crystal & space group & functional & remark & E$_{form}$ [eV/atom] \\
\hline
NiNbTa & Fmmm & PBEsol & - & -0.2 \\
AuGaOS & P21/c & WC & doubtful: it includes the strain energy of another functional's geometry & -0.8 \\
Al$_4$Nb$_2$Lu & I4/mmm & r²SCAN & - & -0.5 \\
Cu$_5$Rh & C2/m & AM05 & doubtful: it includes the strain energy of another functional's geometry & 0.0 \\
Be2Pb2SSe3 & P3m1 & PBEsol & - & -0.5 \\
NiSr$_2$O$_3$I & P4/nmm & r2SCAN+rVV10 & - & -2.2 \\
In$_2$La$_4$O & I4/mmm & LDA & - & -1.2 \\
ZrWTe$_4$ & Cmm2 & r2SCAN+rVV10 & - & -0.4 \\